Calculated properties

compound, method, remark, result
tetragonal ZnF2(100)/tetragonal InGaSb2(112) [zincblende (110)] heterojunction, r²SCAN+rVV10 with HSE06 band edges, -, hole barrier from ZnF2 into InGaSb2 -5.01 eV; electron barrier from InGaSb2 into ZnF2 1.03 eV
cubic CaS(100)/tetragonal SrO2(001) heterojunction, r²SCAN+rVV10 with HSE06 band edges, -, hole barrier from CaS into SrO2 0.917 eV; electron barrier from SrO2 into CaS -0.392 eV
orthorhombic Ca2Si(001)/rhombohedral Al2O3(01-12) heterojunction, r²SCAN+rVV10 with HSE06 band edges, -, hole barrier from Ca2Si into Al2O3 5.09 eV; electron barrier from Al2O3 into Ca2Si -2.43 eV
P63/mmc LiO(11-20) on F-43m AlP(110), r²SCAN+rVV10 with HSE06 band edges, -, hole barrier from LiO into AlP -1.79 eV; electron barrier from AlP into LiO 0.308 eV
P42/nmc ZrO2(001) on I4/mmm Na4OI2(001), r²SCAN+rVV10 with HSE06 band edges, -, hole barrier from ZrO2 into Na4OI2 -3.05 eV; electron barrier from Na4OI2 into ZrO2 -1.08 eV
hexagonal BN(0001)/trigonal Tm2O2S(0001) heterojunction, r²SCAN+rVV10 with HSE06 band edges, 4f levels left out, hole barrier from BN into Tm2O2S -0.846 eV; electron barrier from Tm2O2S into BN 0.539 eV
tetragonal MnF2(110)/rhombohedral SbI3(10-11) heterojunction, r²SCAN+rVV10 with HSE06 band edges, -, hole barrier from MnF2 into SbI3 -0.751 eV; electron barrier from SbI3 into MnF2 1.88 eV
rhombohedral KLuS2(0001)/rhombohedral CdCN2(01-12) heterojunction, r²SCAN+rVV10 with HSE06 band edges, -, hole barrier from KLuS2 into CdCN2 2.54 eV; electron barrier from CdCN2 into KLuS2 2.22 eV